Q: What does r2SCAN+rVV10 give for a surface Hf atom (bonded to 6 O, and to N of the adsorbate; 1.7 Å below the adsorbate-free surface's top heavy atom; one of 2 alike) beside the adsorbed product of the step O-Hf(NMe2)3* → O-Hf(NMe2)(NMeCH2)* + HNMe2 (earlier: Hf(NMe2)4 binds at O-H and loses NMe2 as HNMe2) on monoclinic HfO2(-111) hydroxylated to 2.3 bridged and 2.3 terminal OH groups/nm² (coverage 0.76 per nm²) (remark: the product may have lower forms)?
A: The shortest Hf-O bond distance is 2.08 Å, the longest Hf–O bond length is 2.30 Å and the Hf–N bond length to the adsorbate is 2.27 Å.